Simulation summary

crystal, space group, system, functional, energy in LDA above the mixture of its competing phases [meV per atom]
rhombohedral Ba2BiO6Ta, "R-3, #148", compare: mixture, LDA against the same mixture, -3
monoclinic BiLaSb4, "P2_1/m, #11", compare: mixture, LDA against the same mixture, 21
orthorhombic BaZn2, "Imma, #74", compare: mixture, LDA against the same mixture, 12
cubic In2LiRu, "Fm-3m, #225", compare: mixture, LDA against the same mixture, 34
rhombohedral C3Cr2N6, "R-3c, #167", compare: mixture, LDA against the same mixture, 68
monoclinic C2Cl3O2Pt2, "Cm, #8", compare: mixture, LDA against the same mixture, 150
Cs3InH6, C2/m, compare: mixture, LDA against the same mixture, 2
hexagonal AsCaCu, "P6_3/mmc, #194", compare: mixture, LDA against the same mixture, -97